Formula & Case & Functional & Remark & Free-surface segregation energy from its most stable form, off the lattice sites beside an empty Co site, in bulk CoSi2 (negative if bound) (solute on the TaN fracture surface) [eV] \\
\hline
Ta substituting for Co at the coincidence interface of Si-terminated CoSi2(111) with Ta-terminated WC-type TaN(0001) & one solute atom per 0.86 nm², matched at 7:12 surface cells, rotated by 10.9°, TaN strained by -2.2% and -2.2% & r2SCAN & not checked against measurements; an idealized interface, with no sites tried inside the TaN; the conductor would break within itself first & 0.51 \\